Calculated properties

With LDA, we obtain for La₄SnPTe₂ (P2/m, no. 10) an energy of formation of -1.43 eV per atom.

With PBEsol, we obtain for Pd₃NiSn₂Sb₆ (R3̄, no. 148) an energy of formation of -0.31 eV per atom.

Calculations on potassium hexaboride (Pm3̄m, no. 221) with N12 yield an energy of formation of 0.04 eV per atom.

Calculations on Ag4CuAuBi2Te8 (I-4m2) with PET-OMat-S (machine-learned potential) yield an energy of formation of -0.01 eV per atom.

With MACE-MPA-0 (machine-learned potential), we obtain for CsInZnSe2 (Cmme) an energy of formation of -0.66 eV per atom.

Calculations on Al₃SbAs₂ (P3̄m1, no. 164) with PET-OMAD-S (machine-learned potential) yield an energy of formation of -0.15 eV per atom.

With TM, we obtain for Hf₃TiP₄ (P6̄m2, no. 187) (P-6m2 order with 50% unlike pairs) (remark: doubtful: it includes the strain energy of another functional's geometry) an energy of formation of -1.33 eV per atom.

With revTPSS, we obtain for Zr2Pb (I4/mcm) (remark: doubtful: it includes the strain energy of another functional's geometry) an energy of formation of -0.21 eV per atom.

Calculations on CoAg₄Cu₃ (P3m1, no. 156) with r2SCAN yield an energy of formation of 0.20 eV per atom.

With PET-OMat-S (machine-learned potential), we obtain for NbCo₃Te₄ (P4̄3m, no. 215) an energy of formation of -0.05 eV per atom.

With PET-OMAD-S (machine-learned potential), we obtain for TiPdAu₆ (C2/m, no. 12) an energy of formation of -0.23 eV per atom.

With r2SCAN, we obtain for Cr₂Co₃Sn₂ (R3m, no. 160) (remark: doubtful: it includes the strain energy of another functional's geometry) an energy of formation of 0.15 eV per atom.

Calculations on BaSrGa₂H₁₀ (Imm2, no. 44) with SevenNet-l3i5 (machine-learned potential) yield an energy of formation of -0.20 eV per atom.

With r2SCAN+rVV10, we obtain for SrB2O3F2 (P31m) an energy of formation of -3.26 eV per atom.

With SOGGA, we obtain for Sc₄SbS₃ (I4/mmm, no. 139) (remark: doubtful: it includes the strain energy of another functional's geometry) an energy of formation of -1.61 eV per atom.

With r2SCAN+SOC, we obtain for Au₄Ge (P4/nbm, no. 125) an energy of formation of 0.09 eV per atom.

Calculations on CuSi (F4̄3m, no. 216) with PBEsol+D3(BJ) yield an energy of formation of 0.75 eV per atom.

Calculations on YHfPt₆ (P4/mmm, no. 123) with MACE-MPA-0 (machine-learned potential) yield an energy of formation of -1.07 eV per atom.

With TM, we obtain for BaCu₂Ga (R3̄m, no. 166) an energy of formation of -0.18 eV per atom.

With MACE-MPA-0 (machine-learned potential), we obtain for NiSn (C2/m, no. 12) an energy of formation of -0.24 eV per atom. Experiment gives NiSn (phase not stated) a formation enthalpy of -62.7 kJ/mol, or -0.325 eV/atom (298 K).

With rev-vdW-DF2, we obtain for silver antimony selenide (P4mm, no. 99) an energy of formation of -0.16 eV per atom. Measurements on AgSbSe2 (Fm-3m) find a formation enthalpy of -91 kJ/mol (298 K, EMF).

With SCAN+rVV10, we obtain for BaPrAlO₄ (I4mm, no. 107) an energy of formation of -3.45 eV per atom.

Calculations on GaAlO3 (Cmcm) with PBEsol yield an energy of formation of -2.25 eV per atom.

With BLYP, we obtain for Sc₄CSeS₂ (P1̄, no. 2) (remark: doubtful: it includes the strain energy of another functional's geometry) an energy of formation of -1.68 eV per atom.